First-principles data

orthorhombic BaPtIn2 (112) surface (space group #63) by r2SCAN meta-GGA → specific surface energy 0.66 J/m2
RbGe3NbO9 (space group P-6c2), (10-14) surface by r2SCAN meta-GGA → specific surface energy 1.10 J/m2
chalcopyrite LiInTe2 (101) surface (space group #122) by r2SCAN+rVV10 → specific surface energy 0.45 J/m2
rhombohedral Bi6SbO12 (11-20) surface (space group #148) by DFT (PBEsol) → specific surface energy 0.29 J/m2
cubic K3SbS4 (110) surface (space group #217) by r2SCAN meta-GGA (remark: may be polar) → specific surface energy 0.65 J/m2
urusovite (CuAlO(AsO4)), (10-2) surface by r2SCAN meta-GGA → specific surface energy 0.78 J/m2
tetragonal Hf4PdCu (103) surface (space group #123) by r2SCAN meta-GGA → specific surface energy 1.83 J/m2
Ho3Co4Ga4 (space group Immm), (110) surface by r2SCAN meta-GGA → specific surface energy 1.21 J/m2